Formula; Symmetry; Case; Method; Remark; Result
C3NH5Br; P-1; sheet, 2 layers; HSE06+D3; -; VBM depth below vacuum 7.54 eV
Ti3Ta2Ru4Co intermetallic; P4mm; neutral titanium monovacancy (next to 4 Co, 4 Ru, 1 Ta and 5 Ti), 40-atom cell, from the pure elements; hybrid DFT (HSE06); doubtful: it includes the strain energy of another functional's geometry; defect formation energy 2.23 eV
In2TaNbN4 (indium tantalum niobium nitride); P-6m2; -; DFT (r2SCAN); -; DOS near EF (about ±0.4 eV) 0.057 states/eV per atom
Hf4Zr3C7; Cm; Si substituting for C (site 4 of 7), 1 in 21; PET-OMAD-S (machine-learned potential); -; substitution energy E_sub 2.36 eV
ZrSi3S8; P-3m1; -; r2SCAN+rVV10; -; electron band mass 0.36 mₑ
SrSnS2 (strontium tin sulfide); P21/m; (100) slab, 4.2 Å film; SCAN+rVV10; doubtful: it includes the strain energy of another functional's geometry; surface energy 0.55 J m⁻²
HfZrTi2As2 (hafnium zirconium titanium arsenide); Cmcm; -; hybrid DFT (HSE06); -; formation enthalpy -1.08 eV per atom
PtNi2 intermetallic; C2/m; (010) slab, 7.3 Å film; DFT-PBEsol; -; magnetic moment per atom 0.60 μB per atom
orthorhombic MgGeN2; Pna21; Pd substituting for Ge, 1 in 8; DD-r2SCANH; -; "calculated ε(lowest unoccupied) − ε(highest occupied) 1.972 eV; net μ_spin per cell 2 μB; maximum local spin moment 0.813 μB"
Al2MnWO8; Cmmm; -; TASK; -; maximum local spin moment 3.045 μB
Ra3Mg2Sb4; C2/m; Sn substituting for Sb (3-fold site), 1 in 16; DFT-PBEsol; -; substitution energy E_sub 1.39 eV
nickel monoboride; Cmcm; lithium dopant on a nickel site, 1 in 12; hybrid DFT (HSE06); -; substitution energy E_sub 0.82 eV
MgIrP (magnesium iridium phosphide); Pnma; zinc dopant on a magnesium site, 1 in 8; r2SCAN+SOC; -; DOS near EF (about ±0.4 eV) 0.289 states/eV per atom
Ca2Ir2GaAl intermetallic; C2/c; (001) slab, 8.3 Å film; DFT (r2SCAN); -; "mean nearest-neighbour distance 2.636 Å; separation of the film's two opposite outermost atomic planes 6.376 Å; min. internuclear distance 2.412 Å"
RbAu2AsS4; I222; (100) slab, 9.3 Å film; hybrid DFT (HSE06); -; E_vac − E_CBM 3.89 eV
MnNi5 intermetallic; Cmmm; (100) slab, 3.5 Å film; PBEsol+DMFT; -; calculated Eg 0.00 eV
chromium nitride; I4/mmm; cobalt dopant on a chromium site, 1 in 16; DFT (r2SCAN); -; "a 2.933 Å; c lattice constant 4.127 Å; average bond length at the dopant site (6 nearest neighbors) 2.037 Å; ΔV_atom/V_atom -0.823 %"
γ-copper(I) iodide; -; (110) slab, 10.5 Å film; DFT (r2SCAN); -; "mean nearest-neighbour distance 2.553 Å; separation of the film's two opposite outermost atomic planes 8.817 Å; min. internuclear distance 2.524 Å"
Rb2K2BeAs2 (rubidium potassium beryllium arsenide); R-3m; -; DFT-PBEsol; -; "C13 7.63 GPa; C33 39.87 GPa; C44 3.04 GPa; ν_VRH 0.327; longitudinal sound speed in the polycrystalline material 3.020 km s⁻¹; S-wave velocity of the polycrystalline material 1.531 km s⁻¹"
PbCd7S8 (lead cadmium sulfide); Amm2; -; DFT-PBEsol; -; "G_Hill 10.59 GPa; E_VRH 29.92 GPa; ν_VRH 0.413"
TiMo3 intermetallic; Cmmm; (010) slab, 11.2 Å film; r2SCAN+SOC; -; DOS near EF (about ±0.2 eV) 0.995 states/eV per atom
TiNbCAs; P-6m2; (11-20) slab, 8.1 Å film; optB88-vdW; -; DOS near EF (about ±0.2 eV) 0.487 states/eV per atom
MnCoNi2 intermetallic; I4/mmm; -; DFT (LDA); doubtful: it includes the strain energy of another functional's geometry; formation enthalpy 0.04 eV per atom
Mg3VO4 (magnesium vanadium oxide); Pm-3m; neutral vanadium monovacancy, 32-atom cell; DFT (r2SCAN); doubtful: the moment doesn't fit the electron count, so bands are partly filled on this k-mesh; "net μ_spin per cell 1.418 μB; maximum local spin moment 2.427 μB"
WRu3Si2 (tungsten ruthenium silicide); P4/mmm; -; DFT (LDA); -; DOS near EF (about ±0.2 eV) 0.385 states/eV per atom
Zr4Se3S; C2; -; DFT (r2SCAN); -; "crystallographic density Dx 6.716 g/cm^3; mean nearest-neighbour distance 2.702 Å; a 5.031 Å; unit cell dimension b 12.38 Å; c lattice constant 5.030 Å; cell angle beta (conventional cell) 90.24 degrees"
MgPt12Ga3 intermetallic; P4/mmm; neutral platinum on the gallium site (site 2 of 2), 32-atom cell; DFT (r2SCAN); -; DOS near EF (about ±0.4 eV) 0.736 states/eV per atom
MoIn2SbO8; Cmmm; neutral O vacancy (next to 2 In and 1 Sb), 24-atom cell, from the pure elements; DFT (r2SCAN); not the ground state; defect formation energy 3.47 eV
SrPb3S4 (strontium lead sulfide); Cmmm; phosphorus dopant on a sulfur site (next to 5 Pb and 1 Sr), 1 in 16; vdW-DF2; doubtful: it includes the strain energy of another functional's geometry; substitution energy E_sub 2.72 eV
MgTaRh2 intermetallic; P4/mmm; -; PBEsol+SOC; -; formation enthalpy -0.53 eV per atom
TiCoNi2Si2 (titanium cobalt nickel silicide); P21/m; (100) slab, 11.4 Å film; DFT (LDA); doubtful: it includes the strain energy of another functional's geometry; surface energy 2.29 J m⁻²
In2Ga4P5Sb; Cm; neutral gallium monovacancy (site 2 of 4), 36-atom cell; DFT-PBEsol; -; "calculated widest DOS gap near the Fermi level EF 0.635 eV; calculated ε(lowest unoccupied) − ε(highest occupied) 0.000 eV"